First-principles data

Q: What does revTPSS give for an isolated sheet of aluminum monotelluride?
A: The electron affinity χ is 3.13 eV.

Q: What does LDA give for an isolated sheet of BiTeSe₄ [P1̄] (2 layers) (remark: doubtful: the cells may differ in a second way, such as a distortion that only some of them made, so their differences needn't come from the stated change)?
A: The D(E) averaged from about 0.2 eV below to about 0.2 eV above EF is 0.446 states/eV per atom.

Task: estimate the r2SCAN result for BaCaMg2Bi4 [Imma].
Answer: ρ_calc 6.772 g/cm³, nearest-neighbor distance averaged over all atoms 3.151 Å, length of lattice vector a 6.548 Å, lattice constant b 6.550 Å, unit cell dimension c 24.29 Å and Ba–neighbour distance averaged over the 12 closest atoms 3.751 Å

Q: What does PBEsol give for the Ca₃Ag₂Zn (101) surface [P4/mmm] (13.8 Å film)?
A: The surface formation energy is 0.85 J m-2.